Compound & Space group & System & Functional & Remark & Result \\
\hline
c-BN & - & B-site W & DD-RSH-CAM & spin-orbit coupling matters here, and is left out; less sure for a partly filled d or f shell & acceptor ionization energy (0/-) 6.16 eV; charge-state transition level (0/-) under the CBM 0.38 eV \\
amorphous InGaZnO$_4$ with 7.7 HCl nm⁻² adsorbed on the clean surface & - & 1.16 nm² surface cell & r2SCAN+rVV10 & a rebuilt layer, which a real surface needn't reach; one patch of a glass that a learned potential made & mean Bader charge (added Cl bonded to 1 Ga and 1 Zn) -0.62 e; mean Cl-Zn bond length (added Cl bonded to 1 Ga and 1 Zn) 2.391 Å; mean Cl-Ga bond length (added Cl bonded to 1 Ga and 1 Zn) 2.317 Å \\
reaction Co(CH2CHCH2)* → Co* + CH2CHCH2* on Co/Si-terminated CoSi(100) precovered with 8.5 SiCl per nm² & - & surface cell area 1.17 nm² & harmonic transition-state theory on RPBE//rev-vdW-DF2 & the search may have missed a lower arrangement of the layer; a lower path may have been missed; no saddle, and the path may rise further & log₁₀ of the forward rate constant k$_f$ (s⁻¹) at 200 °C 9.3; log₁₀ of the forward rate constant k$_f$ (s⁻¹) at 300 °C 10.1; log₁₀ of the forward rate constant k$_f$ (s⁻¹) at 400 °C 10.6 \\
gas-phase dissociative electron attachment e⁻ + Mo(NtBu)Cl → Mo(NtBu) + Cl⁻ & - & - & PBE0-D3(BJ)//ωB97X-D3(BJ) & not checked against measurements; a ground state's spin is unsure & 0 K thermochemical limit for the reaction 1.75 eV \\
dried non-crystalline SiO$_2$ with strained, surface-exposed Si and free OH at an areal density of 1.4 nm⁻² & - & surface Si atom (bonded to 3 O, and to O of the adsorbate; 1.3 Å below the adsorbate-free surface's top heavy atom) beside reacted CO2 (inserted into a surface Si-O bond), coverage = 0.69/nm2 & r2SCAN+rVV10 & one small patch, and a learned potential made the glass; the surface is metastable, as it has a lower form; other products may be lower & smallest bond length d(Si–O) 1.59 Å; largest bonded Si–O distance 1.64 Å; distance from surface Si to the bonded O atom of the adsorbate 1.66 Å \\
t-phase ZrO$_2$ (P42/nmc) with 3.12% Be (cation-site basis) and 1.56% compensating O vacancies (O-site basis) & - & lattice-matched to the polar phase's (001) plane under -2% biaxial strain, own minimum-energy orientation, cation disorder from a single Zr$_{31}$BeO$_{63}$ SQS & r²SCAN & not checked against measurements & smallest pseudocubic lattice constant 4.987 Å; intermediate edge length of the pseudocubic cell 5.128 Å; longest pseudocubic lattice parameter 5.180 Å \\
cubic Sc$_2$O$_3$ & Ia-3, cubic & vacancy–F defect pair ($\mathrm{V_{O}}$–$\mathrm{F_{O}}$), ground-state configuration in each charge state & r²SCAN & not checked against measurements & minimum eigenvalue of the elastic dipole tensor P(q = +1), electron chemical potential at the VBM (positive for a defect that expands the host) 0.4 eV; middle eigenvalue of the elastic dipole tensor, charge state +1, E$_F$ at the valence band maximum (positive for lattice expansion) 1.1 eV; maximum eigenvalue of the elastic dipole tensor P$_{ij}$ for q = +1 and E$_F$ = E$_{VBM}$ (positive = expansive) 2.8 eV \\
non-crystalline Al$_2$O$_3$ layer over a non-crystalline In$_3$GaZn$_2$O$_8$ underlayer & - & O atom (bonded to 2 Al at 1.72 to 1.83 Å and 1 Zn at 1.92 Å; 0.6 Å into the amorphous Al2O3 from the interface) in a stack & HSE06 ΔSCF & atoms' shifts narrowly missed their lab check; one small model of the interface; includes this model's interface dipole & E$_B$ − ⟨E$_B$⟩ for O 1s (average taken inside the amorphous In$_3$GaZn$_2$O$_8$) 0.41 eV \\
ZrO$_2$ (polar orthorhombic, Pca2_1) with Sc on 6.25% of cation sites and O-site vacancies of which 1.56% of O sites are compensating and 1.56% uncompensated & - & zero external stress, single Zr$_{30}$Sc$_2$O$_{62}$ SQS cell, concerted ferroelectric switching by O migration across the cation layers via Pbcm & r2SCAN+rVV10 & this method missed its lab check; real films switch at far lower fields & forward intrinsic coercive field (maximum-slope estimate from the switching path) 13.9 MV/cm; E$_c$,int from the path's maximum slope, backward direction 13.4 MV/cm \\
aqueous cleavage of the Si-O bond of Si(OH)-O at a corner of the cube Si8O12, whose other corners bear H (a cluster model of SiO2) by H3PO4 & - & microsolvated by 3 extra waters, 1 mol/L etchant, associative route & r2SCAN-D4/SMD//B3LYP-D4 & this method missed its lab check; the change with temperature is unreliable & log10 of the reaction rate per bond in 1/s from the Eyring equation at 80 °C with 1 M etchant 0.1; log10 of the reaction rate per bond in 1/s from the Eyring equation at 160 °C with 1 M etchant 0.4 \\
non-crystalline In–Ga–Zn oxide with [In]:[Ga]:[Zn] = 2:1:1 & - & In atom (bonded to 6 O; 3.62 Å from the defect) at interstitial H (charge +1; as a hydroxyl; nearest metals In at 2.6 Å, In at 2.8 Å, In at 2.8 Å, In at 3.0 Å and Ga at 3.1 Å) & HSE06 on r2SCAN geometries & such values missed their lab check, which had only other elements; a learned potential made the glass & C_Q (e²qQ/h) of ¹¹⁵In 92 MHz \\
TS of the ligand exchange NbCl$_5$(g) + Al(C$_2$H$_5$)$_3$(g) → Nb(C$_2$H$_5$)Cl$_4$(g) + Al(C$_2$H$_5$)$_2$Cl(g) & - & step 2 of 2 along the singlet reaction coordinate & ωB97X-D3(BJ) & - & d(Nb–Cl) for the bond broken by the reaction 2.71 Å; Mayer bond index of the Nb-Cl bond that the reaction cleaves 0.45; d(Al–C) for the bond broken by the reaction 2.65 Å; Mayer bond index of the Al-C bond that the reaction cleaves 0.09; Nb-C internuclear distance for the bond formed in going from reactants to products 2.22 Å; Mayer bond order of the Nb–C bond formed in the reaction 0.96 \\
B1 Pd4 Sr1 & Pnma, orthorhombic & DFT-r2SCAN optimised structure, b$_0$ < a$_0$ < c$_0$ & r2SCAN + spin-orbit coupling + Boltzmann transport with a constant mean free path & the same calculation in r2SCAN missed its lab check; the mean Hall coefficient's sign depends on the scattering that is assumed; so anisotropic that a polycrystal's value can lie far from the mean & normal Hall coefficient at 295 K (low field along a, negative for n-type conduction) 8.96 ×10⁻¹⁰ m³/C; normal Hall coefficient at 295 K (low field along b, negative for n-type conduction) -1.35 ×10⁻¹⁰ m³/C; low-field ordinary Hall coefficient R$_H$ at 295 K for B ∥ c -7.39 ×10⁻¹⁰ m³/C; low-field ordinary Hall constant at 295 K, averaged over field directions (positive if hole-like) 0.071 ×10⁻¹⁰ m³/C \\
Si1 Ti1 & Pnma, orthorhombic & V_Ti–V_Si complex & RPBE & the same calculation in r2SCAN missed its lab check on diffusion in compounds & activation energy for c-axis migration, measured from the lowest-lying metastable configuration on the path 1.47 eV \\
the reaction cyclo[CCCHCHCH]* → CCHCHCHC* on Mo/Si-terminated tetragonal MoSi2(110) & - & - & RPBE//rev-vdW-DF2 & a much lower path may exist & E$_a$ from the adsorbed reactant 1.62 eV \\
RhH(PF$_3$) on MnP-type RhSi(011), Si-terminated, in the b < a < c axis setting & - & - & rev-vdW-DF2 & this method missed its lab check & formation energy referenced to solid Rh and gas-phase HF, PH$_3$ and H$_2$ -3.03 eV \\
polar o-ZrO$_2$ with 6.25% of the cations replaced by La and 1.56% of the O sites left vacant as compensation & - & (001) film with ε$_{xx}$ = ε$_{yy}$ = -1% in the film plane, one quasirandom Zr$_{30}$La$_2$O$_{63}$ supercell, monodomain, index 1 for the long axis, index 3 for the polarization direction relative to fluorite & r²SCAN & not checked against measurements & piezoelectric stress coefficient e$_{33}$ -1.18 C m⁻²; piezoelectric stress coefficient e$_{31}$ -1.38 C m⁻²; piezoelectric stress coefficient e$_{32}$ -1.87 C m⁻²; piezoelectric stress coefficient e$_{15}$ -0.23 C m⁻²; piezoelectric stress coefficient e$_{24}$ 0.75 C m⁻² \\
Be12 Mo1 & I4/mmm, tetragonal & geometry optimized at the r²SCAN level & LAK + Boltzmann transport with a constant mean free path & not checked against measurements & [ρ(B) − ρ(0)]/ρ(0) (orbital, B ⊥ J, mean of three axes, Bλ = 100 T nm) 3.0 %; [ρ(B) − ρ(0)]/ρ(0) (orbital, B ⊥ J, mean of three axes, Bλ = 1000 T nm) 72 %; longitudinal Lorentz-force magnetoresistance Δρ/ρ$_0$ (three-axis mean, B × mean free path = 100 T nm) 1.2 %; longitudinal Lorentz-force magnetoresistance Δρ/ρ$_0$ (three-axis mean, B × mean free path = 1000 T nm) 16 % \\
gas-phase reaction W(vtms)(CO)5 → W(vtms)(CO)4 + CO & - & vtms: vinyltrimethylsilane & a collision-limit estimate on ωB97M-V//PBE0-D3(BJ) & not checked against measurements & upper bound on log10(k∞/s⁻¹) at 200 °C 4.0; upper bound on log10(k∞/s⁻¹) at 300 °C 6.4; upper bound on log10(k∞/s⁻¹) at 400 °C 8.0 \\
gaseous GeCl3(OSiH3)⁻ & - & doublet, anion of: trichloro(siloxy)germane & ωB97X-D3(BJ) & - & smallest germanium–chlorine internuclear separation (central atom to ligand) 2.226 Å; largest Ge–Cl separation between centre and ligand 2.377 Å; distance between Ge and O 1.793 Å; smallest ∠(Cl–Ge–Cl) 101 deg; widest angle at germanium between two Ge–Cl bonds 152 deg; smallest angle subtended at germanium by its chlorine and oxygen neighbours 95 deg \\
V_O + 2 H near the a-HfO$_2$/a-In$_3$GaZn$_2$O$_8$ interface & - & d$_{int}$ = 0.0 Å (in a-HfO$_2$, from interface #2) & r²SCAN & one site in one model; includes a wider rearrangement of the stack; a lower structure may be missing; the passivant doesn't stay bonded at the defect; a nearby site is lower; a lower state of another sort isn't counted; not checked against measurements & energy released on binding 2 free H atoms, for E$_F$ = E$_{VBM}$ of amorphous In$_3$GaZn$_2$O$_8$ 8.01 eV; energy released on binding 2 free H atoms, for E$_F$ at mid-gap of amorphous In$_3$GaZn$_2$O$_8$ 6.83 eV; E$_b$ relative to 2 free H atoms (positive if bound), E$_F$ at the CBM of a-In$_3$GaZn$_2$O$_8$ 5.65 eV \\
face-centered cubic Rh & - & substitutional Ni impurity & GGA-PBEsol & this method missed its lab check & principal value of the isotropic elastic dipole tensor, P (positive = expansive) -4.7 eV \\
(21-31) twin boundary in WC-type WC & - & - & LAK + Landauer transport & the same calculation in r2SCAN missed its lab check on pure metals' clean boundaries & Sharvin-corrected specific resistance 15.2 fΩ m²; R̄ 75.8 %; Landauer conductance per unit area 0.04971 ×10¹⁵ S/m² \\
clean AlN(10-10) slab & - & O atom (bonded to Mo) of intact adsorbed MoO2Cl2, coverage = 1.08/nm2 & r2SCAN+rVV10 & partly dissociated, with a bond stretched by over 18%; at best metastable, as a reacted form is lower & bond distance R(O–Mo) 1.67 Å; height above the topmost non-hydrogen atom of the adsorbate-free surface 2.7 Å \\